Calculated properties

| Compound | Case | Theory | Remark | Mean adsorption energy per adsorbate at 3.9 per nm² (negative values mean binding) [eV] | Mean adsorption energy per adsorbate at 5.9 per nm² (negative values mean binding) [eV] | Mean adsorption energy per adsorbate at 9.8 per nm² (negative values mean binding) [eV] |
|---|---|---|---|---|---|---|
| ruthenium (0001) surface with adsorbed AlF | cell cross-section 1.02 nm^2 | rev-vdW-DF2 | not checked against measurements; lies above a mixture of thinner and denser layers in rev-vdW-DF2 | -3.21 | -3.18 | -3.23 |